According to r2SCAN+rVV10, Mg_Mn in L10 MnPd (P4/mmm) (1 in 16) has a density of states within about 0.4 eV of the Fermi energy of 0.317 states/eV per atom, a degree of spin polarisation around EF of -1.24 %, a total magnetization of the cell of 4.562 μ_B and a maximum site-projected spin moment of 4.260 μ_B.

According to GGA-PBEsol, FeRh4AuGa2 (P4/mmm) has a density of states within about 0.4 eV of the Fermi energy of 0.782 states/eV per atom, a degree of spin polarisation around EF of 4.57 % and a maximum site-projected spin moment of 3.110 μ_B.